Q: What does HSE06 give for HfNbAu(100) [P4/nmm] (5.1 Å thick)?
A: The density of states within about 0.2 eV of the Fermi energy is 0.571 states/eV per atom.

Q: What does TM give for Ta4InSe4S4(001) [F-43m] (10.4 Å thick)?
A: The density of states within about 0.2 eV of the Fermi energy is 0.332 states/eV per atom.